According to rev-vdW-DF2, adsorbed CH2CHCH2 on Ir(111) with preadsorbed CH3C at 3.7 per nm² (surface cell area 1.61 nm²) has a shortest bond from adsorbate C to surface Ir of 2.14 Å, a longest C-H bond length within the adsorbate of 1.10 Å and a longest C-C bond length within the adsorbate of 1.47 Å.